DFT results

Compound & Case & Theory & Remark & Mean Cl-Si ICOHP for added chlorine bonded to 1 Si [eV] & avg. Cl-Si bond order from ICOBI, added Cl on 1 Si \\
\hline
SiO$_2$ (amorphous, OH-terminated, rearranged) with Cl substituted for OH at an areal density of 4.1 nm⁻² & 1.45 nm² supercell & r2SCAN+rVV10 & a rebuilt layer, which a real surface needn't reach; from a provisional projection; one patch of a glass that a learned potential made & -8.37 & 0.93 \\
β-Si$_3$N$_4$(0001) with 6.0 OH per nm² and 6.0 NH per nm², after exchanging 6.0 OH per nm² for Cl & 1.50 nm² supercell & r2SCAN+rVV10 & from a provisional projection; the starting surface has a lower form & -7.52 & 0.85 \\
originally adsorbate-free Si(100) with buckled dimer rows in p(2×2) order, with 5.1 HCl nm⁻² added by adsorption & 1.18 nm² supercell & r2SCAN+rVV10 & a rebuilt layer, which a real surface needn't reach; from a provisional projection & -7.17 & 0.90 \\
initially bare NiSi(010), in the setting Pnma, whose b is the shortest axis, after adsorbing 14.2 Cl per nm² & 1.13 nm² cell & r2SCAN+rVV10 & a rebuilt layer, which a real surface needn't reach; from a provisional projection; the starting surface has a lower form & -7.26 & 0.88 \\